Within PBEsol, the (110) Au2GaSb surface (space group I-42d, #122) (11.2 Å thick) is found to have a DOS within ~0.2 eV of E_F of 0.401 states/eV per atom. Within r2SCAN+SOC, the (010) Mg2Ir3Zn3 surface (space group Amm2, #38) (11.8 Å thick) is found to have a DOS within ~0.2 eV of E_F of 0.508 states/eV per atom. Within rev-vdW-DF2, the (010) surface of HfNiP (space group Pnma) (3.7 Å film) is found to have a DOS within ~0.2 eV of E_F of 0.743 states/eV per atom. Within optB88-vdW, the (110) Sc3Ru2Al surface (space group P4/mmm, #123) (9.1 Å thick) (remark: doubtful) is found to have a DOS within ~0.2 eV of E_F of 0.762 states/eV per atom.